Within DFT-LDA, fcc Zr is found to have a density of states N(E) averaged over approximately E_F ± 0.2 eV of 1.370 states/eV per atom and a mean magnitude of the group velocity on the Fermi surface of 5.304 10⁵ m/s. Ta6GaSn (P-6m2) was studied in r2SCAN meta-GGA, where its density of states N(E) averaged over approximately E_F ± 0.2 eV equals 1.061 states/eV per atom. tetragonal VFeBa₂O₆ (#123) was studied in DFT-LDA, where its density of states N(E) averaged over approximately E_F ± 0.2 eV equals 0.251 states/eV per atom, its DOS spin polarization near E_F equals -31.17 % and its maximum local spin moment equals 2.861 Bohr magnetons. Within GGA-PBEsol, Tl2DyCuCl6 (Fm-3m) is found to have a density of states N(E) averaged over approximately E_F ± 0.2 eV of 0.756 states/eV per atom, a DOS spin polarization near E_F of -99.95 % and a maximum local spin moment of 4.660 Bohr magnetons. orthorhombic WZrN₂ (#25) was studied in AM05, where its density of states N(E) averaged over approximately E_F ± 0.2 eV equals 0.083 states/eV per atom. Within GGA-PBE, monoclinic PtIr (#12) (at 6 GPa) is found to have a density of states N(E) averaged over approximately E_F ± 0.2 eV of 1.268 states/eV per atom and a mean magnitude of the group velocity on the Fermi surface of 3.949 10⁵ m/s. rock-salt ScAs (#225) was studied in WC, where its density of states N(E) averaged over approximately E_F ± 0.2 eV equals 0.137 states/eV per atom. NaP (P4/mmm) was studied in GGA-PBEsol, where its density of states N(E) averaged over approximately E_F ± 0.2 eV equals 0.263 states/eV per atom.